Task: estimate the HSE06 hybrid DFT result for a neutral P vacancy (site 5 of 7) in Ga7AlP7As in Cm (32-atom cell, from the pure elements) (remark: doubtful: it includes the strain energy of another functional's geometry).
Answer: formation energy 3.59 eV

Task: estimate the DFT (PBEsol) result for a neutral V_Pt center in Y5Pt2Ag in I4/mcm (32 atoms per supercell, pure elements as reference) (remark: doubtful: it relaxed to a cell whose proportions differ from the given one's by over 8%).
Answer: formation energy 3.32 eV

Q: What does HSE06 hybrid DFT give for a neutral As_i center in Ti3C2As in P6_3/mmc (48 atoms per supercell, pure elements as reference) (remark: doubtful: it includes the strain energy of another functional's geometry)?
A: The formation energy is 5.00 eV.

Q: What does DFT (PBEsol) give for a neutral Zn_i center in Ba2CaCu2ZnO6 in P4/mmm (48 atoms per supercell, pure elements as reference) (remark: doubtful: the cell, or its vacuum, may be too small for this result)?
A: The formation energy is 0.54 eV.